DFT results

LAK on r²SCAN geometries run on low-density amorphous InGaZnO4 (5.53 g/cm³), O atom (bonded to 4 In; 3.01 Å from the defect) at interstitial H (charge +1; as a hydroxyl; nearest metals Zn at 2.5 Å, In at 2.6 Å, In at 2.6 Å, In at 2.7 Å and Ga at 2.9 Å) (remark: such values missed their lab check; a learned potential made the glass) finished: ¹⁷O quadrupole coupling constant (C_Q) = 1.98 MHz
r²SCAN with semicore states run on amorphous In2O3, O atom (bonded to 3 In at 2.08 to 2.22 Å), defect-free, quenched sample 3 (remark: such values missed their lab check; a learned potential made the glass) finished: ¹⁷O quadrupole coupling constant (C_Q) = 5.41 MHz
HSE06 on r²SCAN geometries run on non-crystalline In-Zn oxide of metal composition In:Zn = 2:1, O atom (bonded to 4 In; 3.45 Å from the defect) at an O vacancy holding one H (charge -1; as H on metal; the missing O was bonded to 3 In; nearest metals In at 1.5 Å, In at 2.1 Å, In at 2.4 Å, Zn at 2.4 Å and In at 3.6 Å) (remark: such values missed their lab check; a learned potential made the glass; it may ionize in a larger cell; metals trap two of the electrons, and in HSE06 such forms are almost never as stable as charge +1; includes a lasting rearrangement of the glass) finished: ¹⁷O quadrupole coupling constant (C_Q) = -1.78 MHz
HSE06 on r²SCAN geometries run on amorphous indium gallium zinc oxide with an atomic ratio of In:Ga:Zn = 5:1:3, O atom (bonded to 3 In and 1 Zn; 2.58 Å from the defect) at interstitial H (charge -1; as a hydroxyl; nearest metals Zn at 2.4 Å, Zn at 2.5 Å, In at 2.5 Å, In at 2.9 Å and In at 3.3 Å) (remark: such values missed their lab check; a learned potential made the glass; it may ionize in a larger cell; metals trap two of the electrons, and in HSE06 such forms are almost never as stable as charge +1; includes a lasting rearrangement of the glass) finished: ¹⁷O quadrupole coupling constant (C_Q) = -1.44 MHz
HSE06 on r²SCAN geometries run on amorphous In-Ga-Zn oxide (In:Ga:Zn = 4:1:1), O atom (bonded to 1 In, 1 Ga and 2 Zn; 3.49 Å from the defect) at interstitial H (charge -1; as H on metal; nearest metals Zn at 1.7 Å, In at 2.3 Å, In at 2.4 Å, In at 2.5 Å and In at 3.0 Å) (remark: such values missed their lab check; a learned potential made the glass; usually not the lowest form at this charge; includes a lasting rearrangement of the glass) finished: ¹⁷O quadrupole coupling constant (C_Q) = 1.84 MHz
DFT-r2SCAN run on amorphous indium gallium zinc oxide with an atomic ratio of In:Ga:Zn = 3:1:2, O atom (bonded to 2 In and 2 Zn at 1.98 to 2.18 Å), quenched structure 2, no defects (remark: such values missed their lab check; a learned potential made the glass) finished: ¹⁷O quadrupole coupling constant (C_Q) = 2.52 MHz, quadrupolar asymmetry parameter ηQ = 0.75
LAK on r²SCAN geometries run on amorphous In-Ga-Zn oxide (In:Ga:Zn = 1:1:4), O atom (bonded to 1 Ga and 3 Zn; 3.12 Å from the defect) at an O vacancy (charge 0; the missing O was bonded to 4 Zn; nearest metals Zn at 1.7 Å, Zn at 1.8 Å, Zn at 2.0 Å, Zn at 2.1 Å and Zn at 2.8 Å) (remark: such values missed their lab check; a learned potential made the glass) finished: ¹⁷O quadrupole coupling constant (C_Q) = 1.94 MHz
DFT-r2SCAN run on non-crystalline In-Zn oxide of metal composition In:Zn = 1:3, O atom (bonded to 2 In and 2 Zn at 1.92 to 2.43 Å), quenched structure 3, no defects (remark: such values missed their lab check; a learned potential made the glass) finished: ¹⁷O quadrupole coupling constant (C_Q) = -2.46 MHz, quadrupolar asymmetry parameter ηQ = 0.42
DFT-r2SCAN run on amorphous indium gallium zinc oxide with an atomic ratio of In:Ga:Zn = 2:2:1, O atom (of a hydroxyl; neighbours Ga at 1.91 Å (which has 5 O), Zn at 2.08 Å (5 O); H at 0.971 Å; 0.97 Å from the defect) at interstitial H (charge +1; as a hydroxyl; nearest metals Ga at 2.4 Å, Zn at 2.5 Å, Ga at 2.5 Å, Ga at 2.8 Å and In at 2.9 Å) (remark: such values missed their lab check; a learned potential made the glass; includes a lasting rearrangement of the glass) finished: ¹⁷O quadrupole coupling constant (C_Q) = -5.89 MHz, quadrupolar asymmetry parameter ηQ = 0.73
LAK on r²SCAN geometries run on Ga2O3 in the amorphous phase, O atom (bonded to 3 Ga; 3.44 Å from the defect) at an O vacancy holding one H (charge +1; as H on metal; the missing O was bonded to 3 Ga; nearest metals Ga at 1.7 Å, Ga at 1.8 Å, Ga at 2.4 Å, Ga at 3.0 Å and Ga at 3.1 Å) (remark: such values missed their lab check; a learned potential made the glass; includes a lasting rearrangement of the glass) finished: ¹⁷O quadrupole coupling constant (C_Q) = 3.42 MHz
DFT-r2SCAN run on amorphous indium gallium zinc oxide with an atomic ratio of In:Ga:Zn = 2:1:1, O atom (bonded to 2 In, 1 Ga and 1 Zn; 2.96 Å from the defect) at an O vacancy (charge 0; the missing O was bonded to 3 In and 1 Zn; nearest metals In at 1.8 Å, In at 2.0 Å, Zn at 2.1 Å, In at 2.6 Å and Ga at 3.3 Å) (remark: such values missed their lab check; a learned potential made the glass) finished: ¹⁷O quadrupole coupling constant (C_Q) = -5.81 MHz, quadrupolar asymmetry parameter ηQ = 0.29
LAK on r²SCAN geometries run on amorphous indium gallium zinc oxide with an atomic ratio of In:Ga:Zn = 1:3:2, O atom (neighbours Ga at 1.85 Å (which has 4 O), Ga at 1.86 Å (4 O), In at 2.30 Å (6 O); 2.38 Å from the defect) at an O vacancy (charge 0; the missing O was bonded to 1 In and 3 Ga; nearest metals Ga at 1.4 Å, Ga at 1.5 Å, Ga at 2.4 Å, In at 2.4 Å and Ga at 3.2 Å) (remark: such values missed their lab check; a learned potential made the glass) finished: ¹⁷O quadrupole coupling constant (C_Q) = 5.39 MHz, quadrupolar asymmetry parameter ηQ = 0.45
LAK on r²SCAN geometries run on amorphous In-Zn oxide (In:Zn = 5:1), O atom (bonded to 3 In and 1 Zn at 2.03 to 2.23 Å), defect-free, quenched sample 2 (remark: such values missed their lab check; a learned potential made the glass) finished: ¹⁷O quadrupole coupling constant (C_Q) = -1.04 MHz
LAK on r²SCAN geometries run on amorphous indium gallium zinc oxide with an atomic ratio of In:Ga:Zn = 1:3:6, O atom (bonded to 3 Zn; 2.89 Å from the defect) at an O vacancy (charge 0; the missing O was bonded to 1 Ga and 3 Zn; nearest metals Zn at 1.5 Å, Ga at 1.5 Å, Zn at 2.0 Å, Zn at 2.3 Å and Zn at 3.4 Å) (remark: such values missed their lab check; a learned potential made the glass) finished: ¹⁷O quadrupole coupling constant (C_Q) = 2.67 MHz
HSE06 on r²SCAN geometries run on amorphous In-Ga oxide (In:Ga = 1:5), O atom (bonded to 1 In and 3 Ga; 2.71 Å from the defect) at an O vacancy (charge +2; the missing O was bonded to 3 Ga; nearest metals Ga at 2.0 Å, Ga at 2.1 Å, Ga at 2.5 Å, In at 3.0 Å and Ga at 3.3 Å) (remark: such values missed their lab check; a learned potential made the glass) finished: ¹⁷O quadrupole coupling constant (C_Q) = -1.67 MHz
DFT-r2SCAN run on amorphous indium gallium zinc oxide with an atomic ratio of In:Ga:Zn = 5:1:6, O atom (bonded to 4 Zn; 3.75 Å from the defect) at interstitial H (charge +1; as a hydroxyl; nearest metals Zn at 2.5 Å, In at 2.6 Å, In at 2.7 Å, In at 3.1 Å and Ga at 3.2 Å) (remark: such values missed their lab check; a learned potential made the glass) finished: ¹⁷O quadrupole coupling constant (C_Q) = -2.91 MHz, quadrupolar asymmetry parameter ηQ = 0.51